Calculated properties

* Mn2AlCr3S8 (space group #166), (02-21) facet: r2SCAN meta-GGA (remark: may be polar) surface formation energy 0.91 J/m2
* ScTaOs2 (space group #225), (211) facet: r2SCAN meta-GGA surface formation energy 3.18 J/m2
* ZnSiAsP (space group #9), (22-3) facet: r2SCAN meta-GGA surface formation energy 0.91 J/m2
* Nb3B2 (space group P4/mbm), (101) surface: r2SCAN meta-GGA surface formation energy 3.33 J/m2
* Rh2O3(II)-type Ga2O3, (210) facet: r2SCAN meta-GGA surface formation energy 1.17 J/m2
* BaGaGe (space group #194), (10-13) facet: r2SCAN+rVV10 surface formation energy 0.75 J/m2
* KBaAg2Te4 (space group I4mm), (114) surface: r2SCAN+rVV10 surface formation energy 0.50 J/m2
* ScCu3Al2 (space group #164), (10-13) facet: r2SCAN meta-GGA surface formation energy 1.34 J/m2
* Mn3Al2B2 (space group #10), (001) facet: r2SCAN meta-GGA surface formation energy 1.93 J/m2
* NiV2O6 (space group P42/mnm), (110) surface: r2SCAN+U (remark: perhaps lowered by a distortion) surface formation energy 0.59 J/m2
* hexagonal antiperovskite Ba3BiN, (21-30) facet: r2SCAN+rVV10 (remark: perhaps lowered by a distortion) surface formation energy 0.67 J/m2
* tetragonal spinel CoMn2O4, (103) facet: r2SCAN meta-GGA surface formation energy 1.19 J/m2
* Ni6SiAs (space group Cmcm), (111) surface, no spin: r2SCAN meta-GGA surface formation energy 1.67 J/m2
* SrGa2Sb2O7 (space group R32), (11-20) surface: r2SCAN meta-GGA surface formation energy 0.75 J/m2
* Ga2Ti7O6 (space group #12), (111) facet: r2SCAN meta-GGA surface formation energy 1.44 J/m2
* SmNi2As2 (space group P4/nmm), (100) surface, no spin: r2SCAN meta-GGA surface formation energy 1.05 J/m2
* CsAu3Te3 (space group #223), (111) facet: r2SCAN+rVV10 surface formation energy 0.29 J/m2
* AgGa5S8 (space group #81), (101) facet: r2SCAN meta-GGA (remark: may be polar) surface formation energy 0.51 J/m2
* Sn4SbTe7 (space group P-3m1), (0001) surface: r2SCAN+rVV10 surface formation energy 0.18 J/m2
* Sc5Se4 (space group #87), (100) facet: r2SCAN meta-GGA surface formation energy 0.70 J/m2
* stannite Cu2HgSiTe4 (space group I-42m), (001) surface: r2SCAN+rVV10 (remark: may be polar) surface formation energy 0.92 J/m2
* Zr5Sn3Si (space group P63/mcm), (21-30) surface: r2SCAN+rVV10 surface formation energy 1.85 J/m2
* TaNb3V4O20 (space group #6), (110) facet: r2SCAN meta-GGA surface formation energy 0.70 J/m2
* NiRu3 (space group #194), (10-10) facet, no spin: r2SCAN meta-GGA surface formation energy 2.81 J/m2
* SrSeO4 (space group #88), (112) facet: r2SCAN+rVV10 surface formation energy 0.73 J/m2
* Ti2ZnN (space group #63), (130) facet: r2SCAN+rVV10 surface formation energy 2.31 J/m2
* Sr2MnGaO5 (space group #46), (411) facet: r2SCAN meta-GGA surface formation energy 1.31 J/m2
* LaBi3Ni4O12 (space group #1), (11-2) facet: r2SCAN+U (remark: may be polar) surface formation energy 1.11 J/m2
* UAl (space group #63), (061) facet: r2SCAN meta-GGA surface formation energy 1.33 J/m2
* Hf3Sn (space group #63), (001) facet: r2SCAN meta-GGA surface formation energy 1.57 J/m2
* Hg4SeS3 (space group #154), (10-12) facet: r2SCAN+rVV10 (remark: perhaps lowered by a distortion) surface formation energy 0.56 J/m2
* NaPrPb (space group #194), (0001) facet: r2SCAN meta-GGA surface formation energy 0.63 J/m2